DFT results

Calculations on gaseous MoCl5(AsH3)⁺ (triplet, in loosely held pieces, cation of: (arsine)pentachloromolybdenum) with ωB97X-D3(BJ) yield a shortest Mo-Cl distance of 2.194 Å and a Mo-As distance of 4.319 Å.
With ωB97X-D3(BJ), we obtain for gaseous MoCl3(OMe)⁻ (quartet, anion of: trichloro(methoxo)molybdenum) a shortest Mo-Cl distance (center to ligand) of 2.328 Å, a longest Mo-Cl distance (center to ligand) of 2.403 Å, a Mo-O distance of 1.898 Å, a smallest Cl-Mo-Cl angle of 98 degrees, a largest Cl-Mo-Cl angle of 147 degrees and a smallest Cl-Mo-O angle of 95 degrees.
With ωB97X-D3(BJ), we obtain for gaseous MoCl3(NCMe)2 (name: bis(acetonitrile)trichloromolybdenum) a shortest Mo-Cl distance (center to ligand) of 2.331 Å, a longest Mo-Cl distance (center to ligand) of 2.348 Å, a Mo-N distance (center to ligand) of 2.136 Å, a smallest Cl-Mo-Cl angle of 95 degrees, a largest Cl-Mo-Cl angle of 133 degrees and a Cl-Mo-N angle of 90 degrees.
With PBE0-D3(BJ), we obtain for gaseous MoCl3(OiPr)2 a shortest Mo-Cl distance (centre to ligand) of 2.251 Å, a longest Mo-Cl distance (centre to ligand) of 2.376 Å, a Mo-O distance (centre to ligand) of 1.802 Å, an intrinsic atomic orbital charge on the central Mo of 1.46 e and a Bader charge on the central Mo of 2.34 e.
Calculations on gaseous MoCl5(SH)⁺ (doublet, rearranged, cation of: pentachloro(sulfanyl)molybdenum) with ωB97X-D3(BJ) yield a shortest Mo-Cl distance of 2.177 Å and a Mo-S distance of 2.617 Å.